First-principles data

r²SCAN+rVV10 predicts that CoSiTe4 (C2/m) has a density of 5.52 g/cm³, an energy above competing phases of 120 meV/atom and a cohesive energy of 3.35 eV/atom. r²SCAN+U+rVV10 gives Bi3Fe2SbO10 (P21) a density of 8.37 g/cm³. r2SCAN meta-GGA predicts that Ge2S3F2 (P21/c) has a density of 2.93 g/cm³, an energy above competing phases of -5 meV/atom and a cohesive energy of 3.79 eV/atom. r2SCAN meta-GGA gives Rh4SbTe3 (P1) a density of 9.38 g/cm³, an energy above competing phases of 20 meV/atom, a cohesive energy of 4.30 eV/atom and a states at Fermi level of 0.40 per eV per atom. r²SCAN+U predicts that Cd2Mn3O8 (C2/m) has a density of 5.86 g/cm³ and an energy above competing phases of -42 meV/atom. r2SCAN meta-GGA predicts that Fe2PdSn (P3m1) has a density of 8.83 g/cm³, an energy above competing phases of 59 meV/atom, a cohesive energy of 4.37 eV/atom and a states at Fermi level of 0.47 per eV per atom. r2SCAN meta-GGA gives Fe2Co2Rh (R-3m) a density of 9.11 g/cm³, an energy above competing phases of 50 meV/atom, a cohesive energy of 4.98 eV/atom and a states at Fermi level of 0.47 per eV per atom. r2SCAN meta-GGA predicts that GaAs3Se2 (Pm) has a density of 4.82 g/cm³, a cohesive energy of 2.82 eV/atom and a states at Fermi level of 0.141 per eV per atom. r²SCAN+U predicts that Na3FeMo2O9 (R3m) has a density of 3.76 g/cm³ and an energy above competing phases of 41 meV/atom. r2SCAN meta-GGA predicts that Sc3SiB4 (P-6m2) has a density of 3.51 g/cm³, an energy above competing phases of 116 meV/atom, a cohesive energy of 5.95 eV/atom and a states at Fermi level of 0.44 per eV per atom. r²SCAN+rVV10 predicts that Ge2WSe7 (P1) has a density of 5.63 g/cm³ and a cohesive energy of 3.89 eV/atom. r2SCAN meta-GGA predicts that Sr4BiO7 (P21) has a density of 5.75 g/cm³, an energy above competing phases of 52 meV/atom and a cohesive energy of 4.78 eV/atom. r2SCAN meta-GGA predicts that V3GeH (P42/mmc) has a density of 6.77 g/cm³, an energy above competing phases of -23 meV/atom, a cohesive energy of 4.43 eV/atom and a states at Fermi level of 0.27 per eV per atom. r2SCAN meta-GGA gives SnNb2O7 (Cm) a density of 4.94 g/cm³, an energy above competing phases of 59 meV/atom and a cohesive energy of 6.13 eV/atom. r²SCAN+rVV10 gives Ru2Pd3Sb5 (Pmn21) a density of 9.65 g/cm³, an energy above competing phases of 39 meV/atom, a cohesive energy of 4.39 eV/atom and a states at Fermi level of 0.37 per eV per atom. r2SCAN meta-GGA predicts that Cr5CoGa2 (P4/mmm) has a density of 7.28 g/cm³, an energy above competing phases of 35 meV/atom, a cohesive energy of 3.53 eV/atom and a states at Fermi level of 0.29 per eV per atom.